Simulation summary

Within r2SCAN, polar orthorhombic (Pca21) HfO2 with uncompensated vacancies on 1.56% of the O sites ((001) film at -2% biaxial strain, Hf32O63 cell, single domain, axis 1 the long one and 3 along the polarization as counted from fluorite) (remark: not checked against measurements) is found to have an elastic stiffness coefficient c44 (Voigt notation) of 101 GPa, an elastic stiffness coefficient c55 (Voigt notation) of 107 GPa and an elastic stiffness coefficient c66 (Voigt notation) of 156 GPa. Within r2SCAN+rVV10, polar orthorhombic (Pca21) ZrO2 with Sb on 18.8% of the cation sites and compensating vacancies on 4.69% of the O sites (stress-free, one quasi-random Zr26Sb6O61 cell, single domain, axis 1 the long one and 3 along the polarization as counted from fluorite) (remark: not checked against measurements) is found to have an elastic stiffness coefficient c44 (Voigt notation) of 74 GPa, an elastic stiffness coefficient c55 (Voigt notation) of 58 GPa and an elastic stiffness coefficient c66 (Voigt notation) of 91 GPa. Within LDA, polar Pca2₁ ZrO2 with cation-site fractions of 3.12% Y and 3.12% Ta (zero stress, single Zr30YTaO64 SQS, single domain, axis 1 ∥ long axis, axis 3 ∥ P (fluorite reference)) (remark: not checked against measurements) is found to have an elastic stiffness coefficient c44 (Voigt notation) of 86 GPa, an elastic stiffness coefficient c55 (Voigt notation) of 93 GPa and an elastic stiffness coefficient c66 (Voigt notation) of 130 GPa. polar Pca2₁ ZrO2 with cation-site fractions of 3.12% Ge and 3.12% Ti (zero stress, single Zr30GeTiO64 SQS, single domain, axis 1 ∥ long axis, axis 3 ∥ P (fluorite reference)) was studied in r2SCAN+rVV10 (remark: not checked against measurements), where its elastic stiffness coefficient c44 (Voigt notation) equals 80 GPa, its elastic stiffness coefficient c55 (Voigt notation) equals 71 GPa and its elastic stiffness coefficient c66 (Voigt notation) equals 110 GPa. polar orthorhombic (Pca21) Hf0.5Zr0.5O2 with Sc on 6.25% of the cation sites and compensating vacancies on 1.56% of the O sites (one Hf15Zr15Sc2O63 quasi-random supercell as a single-domain (111) film, equibiaxial strain of 0%, Voigt axes set with 1 on the long axis and 3 on the polarization vector counted from the fluorite structure) was studied in PBEsol (remark: not checked against measurements), where its elastic stiffness coefficient c44 (Voigt notation) equals 80 GPa, its elastic stiffness coefficient c55 (Voigt notation) equals 81 GPa and its elastic stiffness coefficient c66 (Voigt notation) equals 116 GPa. Within r2SCAN+rVV10, polar orthorhombic (Pca21) HfO2 with Er on 6.25% of the cation sites and compensating vacancies on 1.56% of the O sites (zero stress, single Hf30Er2O63 SQS, single domain, axis 1 ∥ long axis, axis 3 ∥ P (fluorite reference)) (remark: not checked against measurements) is found to have an elastic stiffness coefficient c44 (Voigt notation) of 92 GPa, an elastic stiffness coefficient c55 (Voigt notation) of 87 GPa and an elastic stiffness coefficient c66 (Voigt notation) of 126 GPa. Within HSE06, O-deficient orthorhombic Pca2_1 ZrO2 with uncompensated vacancies on 4.69% of the O sites (0 GPa, relaxed Zr32O61 supercell, single domain, 1-axis on the long axis, 3-axis on the polarization vector as defined from cubic fluorite) (remark: not checked against measurements) is found to have an elastic stiffness coefficient c44 (Voigt notation) of 88 GPa, an elastic stiffness coefficient c55 (Voigt notation) of 84 GPa and an elastic stiffness coefficient c66 (Voigt notation) of 123 GPa. polar o-HfO2 with 6.25% of the cations replaced by Sn (one Hf30Sn2O64 quasi-random supercell as a single-domain (001) film, equibiaxial strain of +2%, Voigt axes set with 1 on the long axis and 3 on the polarization vector counted from the fluorite structure) was studied in r2SCAN (remark: not checked against measurements), where its elastic stiffness coefficient c44 (Voigt notation) equals 89 GPa, its elastic stiffness coefficient c55 (Voigt notation) equals 53 GPa and its elastic stiffness coefficient c66 (Voigt notation) equals 102 GPa. polar orthorhombic (Pca21) HfO2 (single-domain (011) epitaxial film at +2% in-plane biaxial strain, 1 ∥ long axis, 3 ∥ polarization defined relative to the fluorite phase) was studied in r2SCAN (remark: not checked against measurements), where its elastic stiffness coefficient c44 (Voigt notation) equals 93 GPa, its elastic stiffness coefficient c55 (Voigt notation) equals 68 GPa and its elastic stiffness coefficient c66 (Voigt notation) equals 119 GPa. Within r2SCAN+rVV10, polar Pca2₁ ZrO2 with cation-site fractions of 6.25% Al and 6.25% Ta (one Zr28Al2Ta2O64 quasi-random supercell as a single-domain (001) film, equibiaxial strain of 0%, Voigt axes set with 1 on the long axis and 3 on the polarization vector counted from the fluorite structure) (remark: not checked against measurements) is found to have an elastic stiffness coefficient c44 (Voigt notation) of 83 GPa, an elastic stiffness coefficient c55 (Voigt notation) of 71 GPa and an elastic stiffness coefficient c66 (Voigt notation) of 112 GPa. polar orthorhombic (Pca21) HfO2 with Y on 12.5% of the cation sites and Ta on 12.5% of the cation sites (stress-free, one quasi-random Hf24Y4Ta4O64 cell, single domain, axis 1 the long one and 3 along the polarization as counted from fluorite) was studied in HSE06 (remark: not checked against measurements), where its elastic stiffness coefficient c44 (Voigt notation) equals 93 GPa, its elastic stiffness coefficient c55 (Voigt notation) equals 80 GPa and its elastic stiffness coefficient c66 (Voigt notation) equals 124 GPa. Within r2SCAN+rVV10, Pca21-phase ZrO2 in which Si fills adjacent cation planes normal to a in turn, on 12.5% of the cation sites (0 GPa, relaxed Zr28Si4O64 supercell, single domain, 1-axis on the long axis, 3-axis on the polarization vector as defined from cubic fluorite) (remark: not checked against measurements) is found to have an elastic stiffness coefficient c44 (Voigt notation) of 82 GPa, an elastic stiffness coefficient c55 (Voigt notation) of 66 GPa and an elastic stiffness coefficient c66 (Voigt notation) of 106 GPa.